vdW-DF2 predicts that Mg2GeO4 in #227 (uniaxial strain ∥ [001]: -1.5%) has a lowest optical phonon at the zone centre (negative if imaginary) of 195.7 cm⁻¹.

r²SCAN predicts that Ag2InBS4 in #82 has a lattice constant a of 5.658 Å, a lattice constant c of 10.11 Å, a density of 4.820 g/cm³, a mean distance to the nearest neighbour of 2.165 Å, a shortest distance from S to its first shell of neighbours of 1.940 Å and a longest distance from S to its first shell of neighbours of 1.940 Å.

r²SCAN gives ZrRh2 in #227 (lattice fixed to that of ZrCo2) a calculated band gap of 0.00 eV.

r²SCAN gives WRuCoPd in #47 a volume of 13.6 Å³/atom.

r²SCAN predicts that L12 Pt3Ag in Pm-3m (+1% uniaxial strain along [110]) has a mean Fermi velocity of 4.352 10⁵ m/s, an energy relative to the unstrained cell of 0.834 meV/atom and a uniaxial stress, positive in tension of 1.599 GPa.

r2SCAN+D3(BJ)-ATM gives Sr3CaS3O in #38 a static dielectric constant of 15.7.

r2SCAN+rVV10 predicts that Be3Zn2O5 in #160 has a calculated band gap of 1.97 eV. In experiments on Be0.6Zn0.4O (alloy, wurtzite, P63mc), the band gap is 5.01 eV.

PET-MAD-S 1.6+D3(BJ) (machine-learned potential) gives Li2CaMgBr5Cl in #1 a volume of 24.6 Å³/atom.

LDA gives LaCuZnGa2 in #119 a density of states within about 0.2 eV of the Fermi level of 0.391 states/eV per atom.

GGA-PBEsol gives Mg3Zn2O5 in #166 ((0001) biaxial strain, ε = -1.6%) an energy relative to the unstrained cell of 5.908 meV/atom and a mean in-plane stress, positive in tension of -6.256 GPa.

LDA predicts that LiIn2AlCl6 in #225 has a hole mass (harmonic mean over directions) of 0.705 m_e.

r2SCAN+D3(BJ)-ATM predicts that Sr2AuO2Br in R-3m has a static dielectric constant of 7.8.

GGA-PBEsol gives chalcopyrite MgSiP2 in #122 (uniaxial strain ∥ [110]: +1%) (remark: doubtful) a static dielectric constant of 11.5.

LDA gives BaIrNiZn in #160 a formation energy of -0.19 eV/atom.

PET-MAD-S 1.6 (machine-learned potential) predicts that In2Ga3P3Bi2 in #160 (lattice fixed to that of In2Ga3As3Bi2) has a lowest optical phonon at the zone centre (negative if imaginary) of 29.32 cm⁻¹.

GGA-PBEsol gives MgCdS2 in #141 a volume of 18.7 Å³/atom.